Calculated properties

* sodium sulphide (R3m): r2SCAN density ρ 1.92 g/cm3, formation energy with respect to competing phases 57 meV per atom, cohesive energy per atom 2.92 eV atom⁻¹ [expt.: Na2S (C1, Fm-3m): density = 1.856 g/cm³; Na2S (Fm-3m): cohesive energy = 2.94 eV per atom (heats of formation)]
* calcium iodate (P2_1): BEEF-vdW density ρ 3.78 g/cm3 [expt.: Ca(IO3)2 (lautarite, P21/c): density = 4.59 g/cm³ (293 K)]
* Ti3As (titanium arsenide) (Pm-3n): PBEsol density ρ 5.96 g/cm3, total density of states (TDOS) at EF 1.53 per eV per atom
* AgCuI2 (silver copper iodide) (P-4m2): r²SCAN+D4 density ρ 5.76 g/cm3, formation energy with respect to competing phases 27 meV per atom
* ThCuSi (thorium copper silicide) (P6_3/mmc): r²SCAN+rVV10 density ρ 8.93 g/cm3, formation energy with respect to competing phases -53 meV per atom, cohesive energy per atom 5.78 eV atom⁻¹, total density of states (TDOS) at EF 0.80 per eV per atom
* Th-Sc-Pb-Bi compound Th3ScPb3Bi (Cm): PBEsol density ρ 10.46 g/cm3, total density of states (TDOS) at EF 0.34 per eV per atom
* AgGaSiTe4 (I-4): r²SCAN+rVV10 density ρ 5.62 g/cm3, formation energy with respect to competing phases -12 meV per atom, cohesive energy per atom 3.22 eV atom⁻¹
* YAuAs (yttrium gold arsenide) (P6_3/mmc): r2SCAN density ρ 9.18 g/cm3, formation energy with respect to competing phases 155 meV per atom, cohesive energy per atom 4.53 eV atom⁻¹, total density of states (TDOS) at EF 0.05 per eV per atom
* Zn(CN)(NH2) (Pmc2_1): r²SCAN+rVV10 density ρ 2.60 g/cm3, formation energy with respect to competing phases 100 meV per atom, cohesive energy per atom 4.12 eV atom⁻¹
* SrCaTi2O6 (Pmc21): r2SCAN density ρ 4.57 g/cm3, formation energy with respect to competing phases 13 meV per atom, cohesive energy per atom 6.47 eV atom⁻¹
* arsenopyrite-type cobalt diantimonide: r2SCAN density ρ 8.34 g/cm3, formation energy with respect to competing phases 36 meV per atom, cohesive energy per atom 3.36 eV atom⁻¹, total density of states (TDOS) at EF 0.11 per eV per atom [expt.: density = 8.37 g/cm³ (arsenopyrite, 298 K)]
* RuSbAs (Pmn2_1): r2SCAN density ρ 8.61 g/cm3, formation energy with respect to competing phases 23 meV per atom, cohesive energy per atom 4.25 eV atom⁻¹ [expt.: RuSbAs (loellingite, Pnnm): density = 8.45 g/cm³ (298 K)]
* Na4HgAs2 (sodium mercury arsenide) (R-3m): r²SCAN+rVV10 density ρ 3.80 g/cm3, formation energy with respect to competing phases -25 meV per atom, cohesive energy per atom 2.12 eV atom⁻¹
* BaN (C2/m): r2SCAN density ρ 4.08 g/cm3, cohesive energy per atom 4.01 eV atom⁻¹, total density of states (TDOS) at EF 0.71 per eV per atom
* Ba2ZnGeSi2 (Imm2): r²SCAN+rVV10 density ρ 5.00 g/cm3, formation energy with respect to competing phases 13 meV per atom, cohesive energy per atom 3.85 eV atom⁻¹, total density of states (TDOS) at EF 0.30 per eV per atom
* PtSiS (Pbca): r2SCAN density ρ 8.50 g/cm3, cohesive energy per atom 5.26 eV atom⁻¹
* α-zirconium (P6_3/mmc): r2SCAN density ρ 6.45 g/cm3, cohesive energy per atom 5.68 eV atom⁻¹, total density of states (TDOS) at EF 0.764 per eV per atom [expt.: density = 6.49 g/cm³ (hcp, 298 K), cohesive energy = 6.316 eV per atom (0 K)]
* β-gallium oxyhydroxide: optB86b-vdW density ρ 5.30 g/cm3, formation energy with respect to competing phases 9 meV per atom [expt.: GaO(OH) (phase not stated): density = 5.23 g/cm³ (orthorhombic)]
* LaAuAs2 (lanthanum gold arsenide) (P2_1/m): r2SCAN density ρ 8.83 g/cm3, formation energy with respect to competing phases 9 meV per atom, total density of states (TDOS) at EF 0.12 per eV per atom
* Ta-Pt compound TaPt3 (Pmma): r2SCAN density ρ 20.39 g/cm3, formation energy with respect to competing phases 9 meV per atom, cohesive energy per atom 7.01 eV atom⁻¹, total density of states (TDOS) at EF 0.42 per eV per atom
* PdCu2H2 (palladium copper hydride) (I4/mmm): r2SCAN density ρ 8.86 g/cm3, cohesive energy per atom 3.24 eV atom⁻¹, total density of states (TDOS) at EF 0.199 per eV per atom
* antimony sulfochloride (P2_1/m): r²SCAN+D4 density ρ 3.69 g/cm3, formation energy with respect to competing phases 67 meV per atom
* CsIn4SbAs (I-4m2), no spin: r2SCAN density ρ 5.19 g/cm3, total density of states (TDOS) at EF 0.352 per eV per atom
* PdTeO3 (C2/m): r²SCAN+rVV10 density ρ 6.17 g/cm3, formation energy with respect to competing phases 98 meV per atom, cohesive energy per atom 3.92 eV atom⁻¹
* zirconium nitride iodide (R-3m): r²SCAN+rVV10 density ρ 6.10 g/cm3, formation energy with respect to competing phases 14 meV per atom, cohesive energy per atom 5.73 eV atom⁻¹ [expt.: ZrNI (FeOCl type, Pmmn): density = 5.31 g/cm³ (X-ray density, X-ray powder diffraction)]
* Rb2BeSe2 (rubidium beryllium selenide) (Ibam): r²SCAN+rVV10 density ρ 3.89 g/cm3, formation energy with respect to competing phases -42 meV per atom, cohesive energy per atom 3.42 eV atom⁻¹
* PbICl (P4/nmm): rev-vdW-DF2 density ρ 6.68 g/cm3
* ZrBe2As (zirconium beryllium arsenide) (P4/nmm): r2SCAN density ρ 5.15 g/cm3, cohesive energy per atom 4.13 eV atom⁻¹, total density of states (TDOS) at EF 0.375 per eV per atom
* Na-Pt compound Na4Pt3 (P4/mmm): PBEsol density ρ 8.12 g/cm3, total density of states (TDOS) at EF 0.27 per eV per atom
* Zr2B2C (R-3m): PBE density ρ 6.29 g/cm3, formation energy with respect to competing phases 29 meV per atom, cohesive energy per atom 7.48 eV atom⁻¹, total density of states (TDOS) at EF 0.10 per eV per atom
* Ag2SnBr6 (silver tin bromide) (P-31m): r²SCAN+rVV10 density ρ 5.43 g/cm3, formation energy with respect to competing phases 42 meV per atom, cohesive energy per atom 2.65 eV atom⁻¹
* SeIBr (Cm): r²SCAN+rVV10 density ρ 4.92 g/cm3, formation energy with respect to competing phases 94 meV per atom, cohesive energy per atom 1.83 eV atom⁻¹